Simulation summary

CaZnPBr (R-3m)
functional: r²SCAN+rVV10
nearest neighbours (Zn–P): 2.44 Å
nearest neighbours (Ca–Br): 2.85 Å

CoAl2 (No. 189)
functional: r2SCAN
nearest neighbours (Co–Al): 2.38 Å

Ca6Ag3Sn5 (No. 8)
functional: r2SCAN
nearest neighbours (Ag–Sn): 2.76 Å
nearest neighbours (Ag–Ag): 2.78 Å
nearest neighbours (Sn–Sn): 2.89 Å
nearest neighbours (Ca–Ag): 3.17 Å
nearest neighbours (Ca–Sn): 3.23 Å

CsLiTiO3 (Cmcm)
functional: r2SCAN
nearest neighbours (Ti–O): 1.74 Å
nearest neighbours (Li–O): 2.01 Å
nearest neighbours (Cs–O): 2.93 Å

CaAgSb (F-43m)
functional: r²SCAN+rVV10
nearest neighbours (Ag–Sb): 2.93 Å
nearest neighbours (Ca–Ag): 2.93 Å

Ca2RhPtSn4 (No. 38)
functional: r2SCAN
nearest neighbours (Rh–Sn): 2.73 Å
nearest neighbours (Pt–Sn): 2.78 Å
nearest neighbours (Ca–Rh): 3.02 Å
nearest neighbours (Ca–Pt): 3.04 Å

Rb2Te2 (No. 55)
functional: r²SCAN+rVV10
nearest neighbours (Te–Te): 2.83 Å
nearest neighbours (Rb–Rb): 3.54 Å

LiCu2F4 (P21/m)
functional: r2SCAN
nearest neighbours (Li–F): 1.92 Å
nearest neighbours (Cu–F): 1.94 Å

Sc2Nb2C3 (No. 12)
functional: r2SCAN
nearest neighbours (Nb–C): 2.13 Å
nearest neighbours (Sc–C): 2.24 Å

Y2CuSi2 (C2/m)
functional: r2SCAN
nearest neighbours (Cu–Si): 2.43 Å
nearest neighbours (Si–Si): 2.48 Å
nearest neighbours (Y–Si): 2.93 Å

TiAu3Al2 (No. 194)
functional: r2SCAN
nearest neighbours (Au–Al): 2.57 Å
nearest neighbours (Ti–Au): 2.89 Å

SrCa2Zn3 (P4/mmm)
functional: r2SCAN
nearest neighbours (Ca–Zn): 3.15 Å
nearest neighbours (Sr–Zn): 3.36 Å

LaGaSe2 (No. 5)
functional: r²SCAN+rVV10
nearest neighbours (Ga–Se): 2.52 Å
nearest neighbours (La–Se): 3.06 Å

C12H18F4O6 (No. 18)
functional: r²SCAN+rVV10
nearest neighbours (H–O): 0.98 Å
nearest neighbours (C–H): 1.09 Å
nearest neighbours (C–O): 1.21 Å
nearest neighbours (C–F): 1.36 Å

NaHgIn (No. 187)
functional: r2SCAN
nearest neighbours (Hg–In): 2.90 Å
nearest neighbours (Na–Hg): 3.36 Å

Ra3Rh2H12 (No. 164)
functional: r2SCAN
nearest neighbours (Rh–H): 1.64 Å
nearest neighbours (Ra–H): 2.83 Å

HgIr(PO4)2 (No. 12)
functional: r2SCAN
nearest neighbours (P–O): 1.52 Å
nearest neighbours (Ir–O): 1.98 Å
nearest neighbours (Hg–O): 2.05 Å

VP2O4Cl7 (No. 2)
functional: r²SCAN+rVV10
nearest neighbours (P–O): 1.47 Å
nearest neighbours (V–O): 1.56 Å
nearest neighbours (P–Cl): 1.98 Å
nearest neighbours (V–Cl): 2.21 Å

GdYb(PO4)2 (No. 119)
functional: r2SCAN
nearest neighbours (P–O): 1.54 Å
nearest neighbours (Yb–O): 2.31 Å
nearest neighbours (Gd–O): 2.33 Å

MgScVO4 (No. 12)
functional: r²SCAN+U
nearest neighbours (Mg–O): 1.97 Å
nearest neighbours (V–O): 2.04 Å
nearest neighbours (Sc–O): 2.08 Å

La7CoPt4 (No. 8)
functional: r2SCAN
nearest neighbours (La–Co): 2.77 Å
nearest neighbours (La–Pt): 2.92 Å

TlCe2S6 (No. 71)
functional: r²SCAN+rVV10
nearest neighbours (S–S): 2.07 Å
nearest neighbours (Ce–S): 2.80 Å
nearest neighbours (Tl–S): 3.31 Å

Y2CrIr3 (No. 166)
functional: r2SCAN
nearest neighbours (Cr–Ir): 2.58 Å
nearest neighbours (Y–Ir): 2.98 Å

CsRhNp2S4 (No. 63)
functional: r2SCAN
nearest neighbours (Rh–S): 2.31 Å
nearest neighbours (Np–S): 2.74 Å
nearest neighbours (Cs–S): 3.35 Å